carbon on the oxygen site near the interface of a-SiO2 on a-InGaZnO4, in the amorphous InGaZnO4, 6.4 Å away from interface 2 | HISS (remark: one site in one model; the glass itself may hold the carrier; includes a wider rearrangement of the stack; an unsure charge correction; its depth differs with its charge; the same calculation in HSE06 missed its lab check) | thermodynamic transition level ε(+6/+4) relative to the valence band maximum of amorphous InGaZnO4 2.78 eV